formula & space group & case & theory & remark & result \\
\hline
vanadium monoselenide & P6_3/mmc, hexagonal & - & HSE03 & not the ground state & maximum local spin moment 2.459 μ_B \\
Ru2GeTa & P4/mmm & - & PBEsol & - & maximum local spin moment 0.000 μ_B; ρ0λ averaged over transport directions 9.219 10⁻¹⁶ Ω m²; resistivity–mean free path product in the basal plane 6.914 10⁻¹⁶ Ω m² \\
LuNiSb & F-43m, cubic & at the lattice parameters of ScNiSb & HSE06 & - & maximum local spin moment 0.000 μ_B \\
ZrNiGe & F-43m, cubic & at the lattice parameters of TiNiGe & WC & - & maximum local spin moment 0.000 μ_B \\
PtRuAgAl & I-4m2 & on the lattice of TiRuAgAl & LDA & doubtful & maximum local spin moment 0.000 μ_B \\
VTaO4 & I-4m2 & - & PBEsol & doubtful & maximum local spin moment 1.766 μ_B \\